{"compound": "CoNiCuGa", "space_group": "F-43m", "method": "DFT (r2SCAN)", "PDOS(EF) of cobalt 3d orbitals per eV per atom of Co": 0.59, "PDOS(EF) of nickel 3d orbitals per eV per atom of Ni": 0.39, "PDOS(EF) of copper 3d orbitals per eV per atom of Cu": 0.16, "PDOS(EF) of gallium 4s orbitals per eV per atom of Ga": 0.036, "PDOS(EF) of gallium 4p orbitals per eV per atom of Ga": 0.24}
{"compound": "calcium vanadium nitride Ca7V3N9", "space_group": "P2_1/m", "method": "DFT (r2SCAN)", "mean atomic volume [Å³/atom]": 14}